DFT results

Compound  Space group  System  Method  Remark  Result
BaCuF₄  Cmc2₁, no. 36  -2% uniaxial deformation along [100]  DFT (PBEsol)  -  D(E) averaged from about 0.4 eV below to about 0.4 eV above E_F 0.340 states/eV per atom; strain energy E_s 0.624 meV per atom
GaAl₂BSb₄  Pmm2, no. 25  -  DFT-LDA  -  enthalpy of formation 0.08 eV/atom
PbGe₃Si₂N₈  Pm, no. 6  -1.2% uniaxial deformation along [010]  PW91  -  calculated E_g 1.23 eV
Ca₂AsCl  P3m1, no. 156  -  DFT-LDA  doubtful: it includes the strain energy of another functional's geometry  enthalpy of formation -1.75 eV/atom
LaRuSi  P4/nmm, no. 129  -  DFT (PBEsol)  -  D(E) averaged from about 0.2 eV below to about 0.2 eV above E_F 0.723 states/eV per atom
SnSi₂O₆  C2, no. 5  -  DFT (PBEsol)  doubtful: it includes the strain energy of another functional's geometry  enthalpy of formation -2.29 eV/atom
ScNi₃  Pm3̄m, no. 221  in the unit cell of ScPd₃  DFT (PBEsol)  -  Debye temperature from elastic constants 332.8 K
VSnS₄  P3m1, no. 156  biaxially strained by -2.25% in the (0001) plane  LDA (VWN)  -  maximum atom-resolved spin moment 0.858 μB